Within r²SCAN, the (110) face of MgHfNiZn in F$\bar{4}$3m (4.4 Å film) is found to have a work function φ of 4.10 eV.
Within r²SCAN, the (110) face of Co$_{2}$PdNi$_{2}$ in I4/mmm (3.6 Å film) is found to have a work function φ of 4.79 eV.
Within GGA-PBEsol, the (110) face of CrIr$_{5}$ in P4/mmm (7.6 Å film) is found to have a work function φ of 5.46 eV.
Within r2SCAN+rVV10, the (100) face of Hf$_{3}$Zr$_{2}$Mn in Cmmm (9.7 Å film) is found to have a work function φ of 3.97 eV.
Within HSE, the (0001) surface of CuSe2 in P63/mmc (9.7 Å film) is found to have a work function φ of 6.44 eV.
A sheet of Nb$_{2}$TiSe$_{6}$ was studied in DFT-LDA, where its work function φ equals 5.29 eV.
Within GGA-PBEsol, the (101) surface of Zr5Fe4Rh in P4/mmm (9.3 Å film) is found to have a work function φ of 3.95 eV.
Within GGA-PBEsol, the (11-20) surface of VGaO2 in R-3m (8.3 Å film) is found to have a work function φ of 3.93 eV.
Within HSE12s+SOC, the (100) surface of CaPdPtGe2 in I-4m2 (4.3 Å film) is found to have a work function φ of 3.97 eV.
Within HSE, the (010) surface of Mo3Ag in Cmmm (4.3 Å film) is found to have a work function φ of 4.41 eV.
A sheet of PtInF$_{6}$ in C2/m (1 layer) was studied in optB88-vdW, where its work function φ equals 6.60 eV.
Within r2SCAN+rVV10, the (110) face of CoNi$_{2}$ in C2/c (10.6 Å film) is found to have a work function φ of 4.62 eV.
The (10$\bar{1}$0) face of Nb$_{2}$Cu$_{3}$Al in P6$_{3}$/mmc (12.8 Å film) was studied in HSE (remark: doubtful), where its work function φ equals 3.81 eV.
The (11$\bar{2}$0) face of V$_{4}$InGaC$_{2}$ in P$\bar{6}$m2 (4.4 Å film) was studied in r2SCAN+rVV10, where its work function φ equals 4.27 eV.
The (110) face of MgRuCoSi in F$\bar{4}$3m (6.2 Å film) was studied in BEEF-vdW, where its work function φ equals 4.43 eV.
The (11$\bar{2}$0) face of AuInSb in P3m1 (12.2 Å film) was studied in DFT-LDA, where its work function φ equals 4.58 eV.